Within r²SCAN, a V_Si-Fᵢ pair in 4H-SiC in P6₃mc (4H polytype, charge -1, Cs symmetry, atom: the defect's F, with 1 C as neighbours) (remark: the ground state's spin is unsure) is found to have a highest single-atom vibrational wavenumber with all other atoms frozen of 618 cm⁻¹, a second-highest vibrational wavenumber from the single-atom partial Hessian (all other atoms frozen) of 227 cm⁻¹ and an Einstein wavenumber along the softest principal axis (all other atoms fixed) of 212 cm⁻¹.
Within r2SCAN with half a core hole, an O atom (neighbours Ga at 1.84 Å (which has 4 O), Ga at 1.94 Å (6 O), Ga at 2.02 Å (6 O), Ga at 2.22 Å (5 O)) in amorphous Ga2O3 (defect-free, quenched sample 8, 1 eV broadening, energy scale calibrated to ZnO's measured peak) (remark: not checked against measurements; a learned potential made the glass) is found to have a cross section at the 1st of 3 maxima in the O K-edge NEXAFS spectrum of 1.42 Mb, an O K-edge XAS peak cross-section (peak 2 of 3) of 1.00 Mb and a peak absorption cross section σ_peak at the oxygen K edge (3rd peak out of 3) of 0.92 Mb.